Calculations on calcium selenate (CaSeO$_4$) in Cmcm, #63 with r2SCAN meta-GGA yield a lowest optical phonon at the zone centre (negative if imaginary) of 47.51 cm⁻¹.
With r2SCAN+rVV10, we obtain for YSc$_2$N$_3$ in P$\bar{3}$m1, #164 a lowest optical phonon at the zone centre (negative if imaginary) of 151.7 cm⁻¹.
With DFT (PBEsol), we obtain for ytterbium(II) hydride (YbH$_2$) in Pnma, #62 (-1% uniaxial strain along [100]) a lowest optical phonon at the zone centre (negative if imaginary) of 72.37 cm⁻¹ and a mean electronic relative permittivity of 4.828.
Calculations on Hf$_2$Cd in I4/mmm, #139 with MACE-MPA-0 (machine-learned potential) yield a lowest optical phonon at the zone centre (negative if imaginary) of 81.26 cm⁻¹.